[PBEsol on HSE06 geometries] beta-silicon nitride (P6₃/m), Ti replacing Si (Ti_Si), charge -1, spin 1/2, about Cs symmetry, nucleus: N with 2 Si at 1.67 to 1.68 Å and 1 Ti at 1.93 Å, 1.93 Å from the atom with the most spin, mean of 2 alike: isotropic ¹⁴N hyperfine coupling a = -3.36 MHz, axial ¹⁴N hyperfine coupling b (A∥ = a + 2b) = -0.71 MHz, quadrupole coupling eQVzz/h of ¹⁴N = 1.07 MHz, net spin on the atom (in its Voronoi cell) = 0.022 electrons